{"compound": "rock salt AlN with Mg on 8.33% of the cation sites and V on 4.17% of the cation sites", "system": "stress-free, one quasi-random Al42Mg4V2N48 cell", "method": "HSE06 on r2SCAN+rVV10 geometries", "remark": "not checked against measurements", "valence band offset relative to the wurtzite phase (anion-aligned) [eV]": 0.69, "shift of the conduction band minimum from its wurtzite-phase value, referenced to the anions [eV]": -0.65}
{"compound": "AlN:In,Gd (4.17 and 4.17 cat%, respectively), layered hexagonal structure with the layers fixed flat", "system": "stress-free, one quasi-random Al44In2Gd2N48 cell", "method": "HSE06 on r2SCAN+rVV10 geometries", "remark": "not checked against measurements; 4f levels left out", "valence band offset relative to the wurtzite phase (anion-aligned) [eV]": 1.08, "shift of the conduction band minimum from its wurtzite-phase value, referenced to the anions [eV]": 0.22}
{"compound": "rock salt ZnO with S on 4.17% of the anion sites", "system": "stress-free, Zn48O46S2 cell", "method": "HSE06 on r2SCAN+rVV10 geometries", "remark": "not checked against measurements", "valence band offset relative to the wurtzite phase (anion-aligned) [eV]": 0.11, "shift of the conduction band minimum from its wurtzite-phase value, referenced to the anions [eV]": 0.21}